When the (0 0 1) face of Ca₃Ni₃Ga₈ [No. 71] (slab: large) is calculated with the study of adsorption in BEEF-vdW (on RPBE's structures), the BEEF-vdW ensemble spread of the H* binding energy is 0.05 eV, the σ(E_ads) of CO from the BEEF-vdW ensemble is 0.15 eV and the BEEF-vdW ensemble spread of the difference between the H* and CO* binding energies is 0.15 eV.